We ran r²SCAN+U on La₂NiGaO₆ (C2/m, no. 12) and found that its maximum atomic magnetic moment μ_max is 1.06 μB, its saturation magnetization is 0.10 T and its energy of the lowest non-ferromagnetic order relative to the ferromagnetic state is 10 meV per magnetic atom.